Computed values

ferroelectric orthorhombic phase of ZrO2 with 6.25% Si on cation sites, the dopants filling neighbouring cation layers perpendicular to [010] one after another, no external stress, supercell composition Zr30Si2O64 by r2SCAN+rVV10 (remark: not checked against measurements) => unit-cell parameter a 5.281 Å, b-axis lattice parameter 5.038 Å, c 5.076 Å
AlN (P63mc), Sn on Al's site at the I2 stacking fault on (0001), charge +1 by HSE06 on r2SCAN geometries (remark: not checked against measurements) => dopant segregation energy at the site closest to the fault plane, taken from the side of the polar fault with the lower dopant energy, negative values meaning segregation is favored 0.144 eV, minimum segregation energy over sites near the planar fault, for the side of the polar fault on which the defect has the lower energy, negative if bound to the fault -0.003 eV
clean (0001) facet of Ru, reaction Hf(NMe2)4 → C8H23HfN4* + H* (by C-H scission; Hf(NMe2)4 = tetrakis(dimethylamido)hafnium) at a full inhibitor layer of CF3COOH (bound by CF3COOH → C2O2F3* + ½ H2; 6.3 per nm²), 1.57 nm² supercell, gas pressure 10 Pa by transition-state theory on rev-vdW-DF2//r2SCAN+rVV10 (remark: not checked against measurements; a higher saddle may lie on the way; assumes that the H is carried off; other bonds change too; the adsorbed precursor is ionized, so this holds only at about one per cell; the inhibitors move aside, over an unknown barrier; with estimated vibrations) => log10(r_net / s⁻¹) per site at 150 °C, competing reactions neglected -37.5, log10(r_net / s⁻¹) per site at 250 °C, competing reactions neglected -31.6, log10(r_net / s⁻¹) per site at 350 °C, competing reactions neglected -27.6
the gas-phase reaction Hf(NHMe)4 → HfH(NHMe)3 + HN=CH2 by PBE0-D3(BJ) (remark: not checked against measurements) => heat of reaction at 298 K (ΔH, negative if exothermic) 213.0 kJ/mol, reaction entropy at a temperature of 298 K and a pressure of 1 bar 158 J/(mol K)
amorphous InGaZnO4 generated with a cooling rate of 270 K/ps, O atom (bonded to 1 In, 1 Ga and 1 Zn at 1.83 to 2.18 Å), defect-free quenched configuration #3 by r²SCAN (remark: such values missed their lab check; a learned potential made the glass) => C_Q(¹⁷O) -4.37 MHz, asymmetry η_Q of the quadrupole coupling tensor 0.86
AlLi (Fd-3m), lithium atoms randomly occupying aluminum lattice sites, defect-to-lattice-site ratio 6.2:100, corresponding to 12% of the aluminum positions by r2SCAN on PBEsol geometries => electronic density of states at the Fermi energy, N(E_F) 0.17 states/(eV atom)
an isolated pair of neutral Sc and Pt atoms, lowest electronic state found, relative to the separate atoms by scalar-relativistic r2SCAN (remark: not checked against measurements) => interaction energy ΔE_int at 0.3 Å 9250.0 eV, interaction energy ΔE_int at 0.35 Å 6199.3 eV, interaction energy ΔE_int at 0.4 Å 4256.2 eV, interaction energy ΔE_int at 0.45 Å 2993.4 eV, interaction energy ΔE_int at 0.5 Å 2161.7 eV, interaction energy ΔE_int at 0.6 Å 1200.6 eV
an extra B atom in amorphous MoN, in one cell, at the highest saddle of the easiest endless path, with nearby atoms N 1.97, Mo 2.02, Mo 2.04, Mo 2.25, Mo 2.25, Mo 2.55 Å away, without zero-point energy by RPBE on rescaled r2SCAN geometries (remark: not checked against measurements; for H in metallic glasses such barriers are mostly above the measured ones; a learned potential made the glass) => activation energy of permeation (per atom, from α-rhombohedral B) 2.32 eV, energy barrier to diffusion E_diff 3.16 eV
CHC* dissociation to C2* + H* on Si-terminated RhSi(011), a MnP-type structure indexed with b < a < c by rev-vdW-DF2 (remark: not checked against measurements) => reaction energy with each species adsorbed separately 0.90 eV
Cu (Fm-3m), Cu-site Re impurity at the edge dislocation (b = 1/2⟨110⟩), b = 1/2⟨110⟩, line direction ⟨112⟩, slip plane (111), defect spacing of 8.7 Å along the line by GGA-PBEsol => d_NN(Re) in the bulk 2.55 Å, Löwdin charge of Re in the bulk -0.59 e
alpha-quartz O2Si, vacancy–vacancy complex (V_O–V_O), charge state 0 by r²SCAN (remark: the vacancy's electrons may be shared out unevenly) => atoms-in-molecules (AIM) charge of one oxygen atom 1.4 Å from the defect's center -1.62 e, atoms-in-molecules (AIM) charge of one silicon atom 1.9 Å from the defect's center 2.44 e, atoms-in-molecules (AIM) charge of one silicon atom 2.0 Å from the defect's center 2.46 e, atoms-in-molecules (AIM) charge of one silicon atom 2.1 Å from the defect's center 2.45 e, atoms-in-molecules (AIM) charge of one oxygen atom 2.3 Å from the defect's center -1.63 e, atoms-in-molecules (AIM) charge of one oxygen atom 2.4 Å from the defect's center -1.61 e
rutile TiO2 (P42/mnm), Ag on Ti's site, net spin 0 μB at charge +1 and 1 μB at charge 0 by HISS (remark: the same atoms are lower as another defect; depends on the cell's size; from an extrapolated curve; such barriers missed their lab check, and real ones can be far lower) => height of the crossing point above the initial-state minimum in the configuration coordinate diagram, electron capture at q = +1 1.13 eV